## tetragonal MgF2(100)/orthorhombic GeF2(011) heterointerface, lattice match 2
r²SCAN+rVV10 with HSE06 band edges results
ΔEv (film relative to the substrate): -3.45 eV
ΔEc (film relative to the substrate): 1.04 eV

## cubic MgAl2O4(110)/cubic SrF2(110) heterointerface
r²SCAN+rVV10 with HSE06 band edges results
ΔEv (film relative to the substrate): 1.93 eV
ΔEc (film relative to the substrate): 0.126 eV

## cubic AlP(110)/monoclinic Nb2O5(100) heterointerface
r²SCAN+rVV10 with HSE06 band edges results
ΔEv (film relative to the substrate): 2.30 eV
ΔEc (film relative to the substrate): 0.457 eV

## cubic BaF2(110)/rhombohedral KHoS2(10-14) heterointerface
r²SCAN+rVV10 with HSE06 band edges results
remark: 4f levels left out
ΔEv (film relative to the substrate): -4.88 eV
ΔEc (film relative to the substrate): 0.778 eV

## cubic NaBr(100)/trigonal Te(10-10) heterointerface
r²SCAN+rVV10 with HSE06 band edges results
ΔEv (film relative to the substrate): -2.25 eV
ΔEc (film relative to the substrate): 2.67 eV

## cubic LiCl(100)/cubic BeSe(100) heterointerface
r²SCAN+rVV10 with HSE06 band edges results
ΔEv (film relative to the substrate): -3.56 eV
ΔEc (film relative to the substrate): 0.993 eV

## orthorhombic YF3(111)/orthorhombic RbO(011) heterointerface
r²SCAN+rVV10 with HSE06 band edges results
ΔEv (film relative to the substrate): -5.90 eV
ΔEc (film relative to the substrate): 0.911 eV

## cubic NaCl(100)/rhombohedral Ca2AsI(10-14) heterointerface
r²SCAN+rVV10 with HSE06 band edges results
ΔEv (film relative to the substrate): -4.00 eV
ΔEc (film relative to the substrate): 0.578 eV